Compound; System; Theory; d(P–As) at the TS (bond formed) [angstrom]; d(H–As) at the TS (bond formed) [angstrom]; d(P–H) at the TS (bond cleaved) [angstrom]; Lower bound on the TS imaginary frequency [1/cm]
bare GaAs (001) slab with a c(4×4)β surface reconstruction; reaction PH2C(CH3)3(g) → PHC(CH3)3* + H* (dissociative adsorption) at the two atoms of one dimer (bare As and bare As), dimer in the middle position of its block, in-plane cell area 1.28 nm²; r2SCAN+rVV10; 2.52; 1.66; 1.92; 534